Computed values

## AgCuMgSiTe$_{4}$ (No. 82), in the unit cell of AgCuCdSiTe$_{4}$
HSEsol results
calculated minimum direct band gap: 1.535 eV